Simulation summary

According to r2SCAN molecular dynamics, one impact of a neutral 50 eV Ar atom on bare Si(111), with adatoms and rest atoms (2×2) (incident along the normal, on a line that passes 1.28 Å from Si 1.3 Å below the top and 1.35 Å from Si 1.8 Å below the top, slab at 0 K) (remark: one trajectory, not a mean) has a greatest depth of the Ar (below the host's highest atom, negative above it) of 5.47 Å, a closest approach of the projectile to any Si atom of 1.60 Å and a greatest recoil energy of any of the slab's Si atoms of 9.15 eV.